rev-vdW-DF2 run on AlPdMg2 (P63/mmc, No. 194) finished: DOS near EF (about ±0.2 eV) = 0.318 states/eV per atom
r²SCAN run on TaSe4 (C2/c, No. 15), neutral Se_Ta, 30-atom supercell finished: DOS near EF (about ±0.4 eV) = 0.252 states/eV per atom
r²SCAN run on RuRe3 (Imm2, No. 44), (100) face, d_slab = 5.5 Å finished: mean distance to the closest neighbouring atom = 2.527 Å, extent of the slab's atomic coordinates along the surface normal = 3.915 Å, shortest interatomic distance = 2.502 Å
MACE-MPA-0 (machine-learned potential) run on BaPt2Ga2 (P4/nmm) finished: K0 = 77 GPa